Computed values

Formula; Symmetry; Case; Method; Result
ilmenite-type nickel titanium trioxide; -; substitutional Ir impurity at the Ni site (IrNi), site fraction 1/8; r2SCAN meta-GGA; "computed width of the largest electronic gap close to E_F 1.463 eV; computed occupied-unoccupied gap 0.000 eV"
CrLiRbO4; P31c, No. 159; neutral Li vacancy (VLi), calculated in a cell of 42 atoms; r2SCAN+rVV10; "computed width of the largest electronic gap close to E_F 3.199 eV; computed occupied-unoccupied gap 0.000 eV"
Au2Pd3Pt(101) surface; P4/mmm, No. 123; t_film = 13.6 Å; r2SCAN meta-GGA; "mean nearest-neighbour distance 2.751 Å; extent of the slab's atomic coordinates along the surface normal 12.75 Å; minimum nearest-neighbour distance 2.659 Å"
Ti4BN2; Cmcm, No. 63; substitutional As impurity at the N site (AsN), site fraction 1/12; r2SCAN meta-GGA; "lattice parameter a 3.087 Å; unit cell dimension b 9.986 Å; lattice parameter c 10.35 Å; average bond length at the dopant site (6 nearest neighbors) 2.348 Å; per-atom volume change ΔV/V_0 3.819 %"
Hf3Zr3IrSb2; P31m; Mo substituting for Zr, 1 in 9; r2SCAN meta-GGA; DOS near E_F (about ±0.4 eV) 0.635 states/eV per atom
Mn2Na3SbO6; C2/m, No. 12; substitutional Zn impurity at the Mn site (ZnMn), site fraction 1/6; HSEsol; "computed width of the largest electronic gap close to E_F 2.573 eV; computed occupied-unoccupied gap 2.573 eV; M_tot per cell 5 Bohr magnetons; max. atomic spin moment m_s 4.431 Bohr magnetons"
InNi2Zr2(110) surface; Cmmm, No. 65; t_film = 11.3 Å; WC; work function Φ 3.27 eV
Cu3NiCo3(11-20) surface; R3m, No. 160; t_film = 3.7 Å; DFT (PBEsol); surface formation energy 2.44 J/m²
orthorhombic CsO4I(001) surface; Pnma, No. 62; t_film = 14.4 Å; HSE06 hybrid DFT; computed E_g 4.87 eV
Y2SrTe4; P2/m, No. 10; -; DSH; "computed width of the largest electronic gap close to E_F 1.656 eV; computed occupied-unoccupied gap 1.656 eV"
NiAs-type titanium monosulphide; -; substitutional Pt impurity at the Ti site (PtTi), site fraction 1/18; DFT (PBEsol); ΔE_sub 3.59 eV
copper monoxide(100) surface; I4/m, No. 87; t_film = 3.4 Å; DFT (PBEsol); computed E_g 0.00 eV
OsRb2F2Cl4; C2/m, No. 12; neutral Rb interstitial (Rb_i), calculated in a cell of 36 atoms; r2SCAN+D3(BJ)-ATM; "M_tot per cell 7 Bohr magnetons; max. atomic spin moment m_s 1.059 Bohr magnetons"
K2N2F; C2/m; (010) surface, 3.8 Å film; r2SCAN meta-GGA; "mean nearest-neighbour distance 1.961 Å; extent of the slab's atomic coordinates along the surface normal 2.288 Å; minimum nearest-neighbour distance 1.165 Å"
normal spinel magnesium aluminium oxide; -; substitutional Cu impurity at the Al site (CuAl), site fraction 1/16; DFT (PBEsol); ΔE_sub 6.99 eV
MgNaRbO2; -; (001)-cut slab, film thickness ~9 Å, plane indexed on the ordered lattice, Tl replacing the outermost Rb atoms; DFT (PBEsol); electron affinity 2.01 eV